DFT results

| Formula | System | Functional | Remark | Result |
|---|---|---|---|---|
| low-cristobalite SiO2(101) (NH2 coverage: 4.9 nm⁻²) | band of the antisymmetric C-H stretch of CH3 bonded to N (the higher in wavenumber of 2 such; 2 modes per cell) at the reacting site after the step N-H* + Hf(NEtMe)4 → N-Hf(NEtMe)3* + HNEtMe, in-plane cell area of 1.6 nm² | PBEsol | not checked against measurements; one of several forms of this termination; the product may have lower forms | surface-normal component of the infrared intensity per cell 2.2 km/mol |
| pristine Si(100) in the p(2×2) asymmetric-dimer structure | band of the symmetric N-C stretch of CH3 bonded to N (mixed with the rock of CH3 bonded to N; Si-N stretch of N bonded to two C and Si; one mode per cell) at the reacting site after the step SiMe3(NMe2) → SiMe3* + NMe2*, in-plane cell area of 1.2 nm² | PBEsol | not checked against measurements; the product may have lower forms; rough, from few k-points | IR intensity per cell summed over both in-plane directions 120 km/mol |
| β-Si3N4(0001) with 6.0 NH2 and 6.0 NH per nm² | band of the rock of CH3 bonded to C (mixed with the rock of CH3 bonded to N; C-C stretch of CH3 bonded to C; the highest in wavenumber of 3 such; 2 modes per cell) at the reacting site after the step N-H* + Hf(NEtMe)4 → N-Hf(NEtMe)3* + HNEtMe, 1.5 nm² cell | r2SCAN+rVV10 | not checked against measurements; the product may have lower forms | surface-normal component of the infrared intensity per cell 0.8 km/mol |
| (2×1)-reconstructed Ge(100) surface with each dimer capped by one OH and one H and all OH on the same side of the row | band of the symmetric C-H stretch of CH3 bonded to N (6 modes per cell) at the reacting site after the step O-H* + Hf(NMe2)4 → O-Hf(NMe2)3* + HNMe2, in-plane cell area of 1.3 nm² | PBEsol | not checked against measurements; the product may have lower forms | surface-normal component of the infrared intensity per cell 160 km/mol |